Pbca HfO₂ doped with V on 12.5% of cation sites, charge-compensated by vacancies on 3.12% of cation sites, relaxed lattice parameters and positions (zero stress), one Hf₂₇V₄O₆₄ SQS, no configurational averaging by r²SCAN+rVV10 (remark: not checked against measurements) => min(apc, bpc, cpc) 4.942 Å, intermediate-length cell edge in the pseudocubic setting 5.037 Å, longest pseudocubic lattice parameter 5.189 Å
monoclinic (P21/c) HfO2 with Nb on 3.12% of the cation sites and N on 1.56% of the anion sites, stress-free, one quasi-random Hf31NbO63N cell by r2SCAN (remark: not checked against measurements) => min(apc, bpc, cpc) 5.110 Å, intermediate-length cell edge in the pseudocubic setting 5.176 Å, longest pseudocubic lattice parameter 5.296 Å
tetragonal (P42/nmc) ZrO2 with Ba on 3.12% of the cation sites and compensating vacancies on 1.56% of the O sites, clamped to the polar phase's (111) plane at 0% biaxial strain, in its own lowest orientation, one quasi-random Zr31BaO63 cell by PBEsol (remark: not checked against measurements) => min(apc, bpc, cpc) 5.099 Å, intermediate-length cell edge in the pseudocubic setting 5.101 Å, longest pseudocubic lattice parameter 5.200 Å
Y,F-codoped t-ZrO₂ (P42/nmc) with 6.25% Y on the cation sublattice and 3.12% F on the anion sublattice, relaxed lattice parameters and positions (zero stress), one Zr₃₀Y₂O₆₂F₂ SQS, no configurational averaging by PBEsol (remark: not checked against measurements) => min(apc, bpc, cpc) 5.089 Å, intermediate-length cell edge in the pseudocubic setting 5.092 Å, longest pseudocubic lattice parameter 5.194 Å
cadmium-doped Hf₀.₅Zr₀.₅O₂, antipolar orthorhombic phase (Pbca), 6.25% of cation sites doped, 3.12% of oxygen sites vacant as compensation, relaxed lattice parameters and positions (zero stress), one Hf₁₅Zr₁₅Cd₂O₆₂ SQS, no configurational averaging by r²SCAN+rVV10 (remark: not checked against measurements) => min(apc, bpc, cpc) 5.006 Å, intermediate-length cell edge in the pseudocubic setting 5.100 Å, longest pseudocubic lattice parameter 5.251 Å
polar orthorhombic (Pca21) ZrO₂ with Ce on 6.25% of the cation sites, εxx = εyy = -3% referred to the polar phase's (001) plane, this phase's own lowest-energy orientation, one SQS realization, Zr₃₀Ce₂O₆₄ by r2SCAN (remark: not checked against measurements) => min(apc, bpc, cpc) 4.946 Å, intermediate-length cell edge in the pseudocubic setting 5.146 Å, longest pseudocubic lattice parameter 5.364 Å
gallium-doped Hf₀.₅Zr₀.₅O₂, antipolar orthorhombic phase (Pbca), 6.25% of cation sites doped, 1.56% of oxygen sites vacant as compensation, εxx = εyy = -3% referred to the polar phase's (001) plane, this phase's own lowest-energy orientation, one SQS realization, Hf₁₅Zr₁₅Ga₂O₆₃ by LDA (remark: not checked against measurements) => min(apc, bpc, cpc) 4.836 Å, intermediate-length cell edge in the pseudocubic setting 5.030 Å, longest pseudocubic lattice parameter 5.223 Å
monoclinic (P21/c) Hf0.5Zr0.5O2 with Sc on 12.5% of the cation sites and Nb on 12.5% of the cation sites, stress-free, one quasi-random Hf12Zr12Sc4Nb4O64 cell by HSE06 (remark: not checked against measurements) => min(apc, bpc, cpc) 5.109 Å, intermediate-length cell edge in the pseudocubic setting 5.157 Å, longest pseudocubic lattice parameter 5.292 Å
non-polar orthorhombic (Pbcn) HfO2 with Y on 3.12% of the cation sites, Gd on 3.12% of the cation sites and compensating vacancies on 1.56% of the O sites, stress-free, one quasi-random Hf30YGdO63 cell by PBEsol (remark: not checked against measurements) => min(apc, bpc, cpc) 4.955 Å, intermediate-length cell edge in the pseudocubic setting 5.202 Å, longest pseudocubic lattice parameter 5.663 Å
Y/Ta-codoped HfO₂ in the antipolar Pbca phase, 12.5 cation% Y and 12.5 cation% Ta, relaxed lattice parameters and positions (zero stress), one Hf₂₄Y₄Ta₄O₆₄ SQS, no configurational averaging by LDA (remark: not checked against measurements) => min(apc, bpc, cpc) 4.970 Å, intermediate-length cell edge in the pseudocubic setting 5.024 Å, longest pseudocubic lattice parameter 5.187 Å
nonpolar orthorhombic Pbcn polymorph of HfO₂ in which Al occupies 12.5% and Ce occupies 6.25% of the metal sites while vacancies on 3.12% of the O sites maintain electroneutrality, relaxed lattice parameters and positions (zero stress), one Hf₂₆Al₄Ce₂O₆₂ SQS, no configurational averaging by PBEsol (remark: not checked against measurements) => min(apc, bpc, cpc) 4.913 Å, intermediate-length cell edge in the pseudocubic setting 5.166 Å, longest pseudocubic lattice parameter 5.584 Å
beryllium-doped tetragonal ZrO₂ (space group P42/nmc) with Be on 3.12% of its cation sites and compensating vacancies on 1.56% of its O sites, εxx = εyy = 0% referred to the polar phase's (001) plane, this phase's own lowest-energy orientation, one SQS realization, Zr₃₁BeO₆₃ by LDA (remark: not checked against measurements) => min(apc, bpc, cpc) 5.015 Å, intermediate-length cell edge in the pseudocubic setting 5.034 Å, longest pseudocubic lattice parameter 5.208 Å
Hf₀.₅Zr₀.₅O₂ + 6.25 at.% Ce (cation basis), orthorhombic Pbca, antipolar, εxx = εyy = -2% referred to the polar phase's (111) plane, this phase's own lowest-energy orientation, one SQS realization, Hf₁₅Zr₁₅Ce₂O₆₄ by r²SCAN+rVV10 (remark: not checked against measurements) => min(apc, bpc, cpc) 5.014 Å, intermediate-length cell edge in the pseudocubic setting 5.053 Å, longest pseudocubic lattice parameter 5.218 Å
aluminum-doped tetragonal Hf₀.₅Zr₀.₅O₂ (space group P42/nmc) with Al on 12.5% of its cation sites and compensating vacancies on 3.12% of its O sites, relaxed lattice parameters and positions (zero stress), one Hf₁₄Zr₁₄Al₄O₆₂ SQS, no configurational averaging by HSE06 (remark: not checked against measurements; the tetragonal cell is distorted, and is tetragonal only on average) => min(apc, bpc, cpc) 5.036 Å, intermediate-length cell edge in the pseudocubic setting 5.063 Å, longest pseudocubic lattice parameter 5.147 Å
scandium-doped tetragonal ZrO₂ (space group P42/nmc) with Sc on 6.25% of its cation sites and compensating vacancies on 1.56% of its O sites, εxx = εyy = 0% referred to the polar phase's (001) plane, this phase's own lowest-energy orientation, one SQS realization, Zr₃₀Sc₂O₆₃ by PBEsol (remark: not checked against measurements) => min(apc, bpc, cpc) 5.050 Å, intermediate-length cell edge in the pseudocubic setting 5.059 Å, longest pseudocubic lattice parameter 5.246 Å
gadolinium-doped tetragonal ZrO₂ (space group P42/nmc) with Gd on 12.5% of its cation sites and compensating vacancies on 3.12% of its O sites, relaxed lattice parameters and positions (zero stress), one Zr₂₈Gd₄O₆₂ SQS, no configurational averaging by r2SCAN (remark: not checked against measurements; the tetragonal cell is distorted, and is tetragonal only on average) => min(apc, bpc, cpc) 5.152 Å, intermediate-length cell edge in the pseudocubic setting 5.153 Å, longest pseudocubic lattice parameter 5.185 Å
V,N-codoped t-HfO₂ (P42/nmc) with 3.12% V on the cation sublattice and 1.56% N on the anion sublattice, relaxed lattice parameters and positions (zero stress), one Hf₃₁VO₆₃N SQS, no configurational averaging by r2SCAN (remark: not checked against measurements; the tetragonal cell is distorted, and is tetragonal only on average) => min(apc, bpc, cpc) 5.060 Å, intermediate-length cell edge in the pseudocubic setting 5.082 Å, longest pseudocubic lattice parameter 5.220 Å
tetragonal (P42/nmc) HfO2 with La on 3.12% of the cation sites and Ta on 3.12% of the cation sites, stress-free, one quasi-random Hf30LaTaO64 cell by LDA (remark: not checked against measurements; the tetragonal cell is distorted, and is tetragonal only on average) => min(apc, bpc, cpc) 5.042 Å, intermediate-length cell edge in the pseudocubic setting 5.044 Å, longest pseudocubic lattice parameter 5.104 Å
antipolar Pbca Hf₀.₅Zr₀.₅O₂ co-doped with 12.5% Al and 6.25% Ti on the cation sublattice and charge-compensated by 3.12% vacancies on the O sublattice, relaxed lattice parameters and positions (zero stress), one Hf₁₃Zr₁₃Al₄Ti₂O₆₂ SQS, no configurational averaging by LDA (remark: not checked against measurements) => min(apc, bpc, cpc) 4.967 Å, intermediate-length cell edge in the pseudocubic setting 4.976 Å, longest pseudocubic lattice parameter 5.087 Å
t-ZrO₂ (space group P42/nmc) with 6.25% Si placed in adjacent cation planes in turn, the planes perpendicular to b of the polar phase, variable-cell relaxation to zero stress, Zr₃₀Si₂O₆₄ supercell by r²SCAN+rVV10 (remark: not checked against measurements) => min(apc, bpc, cpc) 5.069 Å, intermediate-length cell edge in the pseudocubic setting 5.069 Å, longest pseudocubic lattice parameter 5.155 Å
monoclinic P21/c HfO₂ doped with 6.25% Sn on the cation sites, εxx = εyy = +2% referred to the polar phase's (111) plane, this phase's own lowest-energy orientation, one SQS realization, Hf₃₀Sn₂O₆₄ by PBEsol (remark: not checked against measurements) => min(apc, bpc, cpc) 4.932 Å, intermediate-length cell edge in the pseudocubic setting 5.101 Å, longest pseudocubic lattice parameter 5.298 Å
magnesium-doped Hf₀.₅Zr₀.₅O₂, antipolar orthorhombic phase (Pbca), 3.12% of cation sites doped, 1.56% of oxygen sites vacant as compensation, εxx = εyy = -2% referred to the polar phase's (111) plane, this phase's own lowest-energy orientation, one SQS realization, Zr₁₆Hf₁₅MgO₆₃ by LDA (remark: not checked against measurements) => min(apc, bpc, cpc) 4.942 Å, intermediate-length cell edge in the pseudocubic setting 4.995 Å, longest pseudocubic lattice parameter 5.151 Å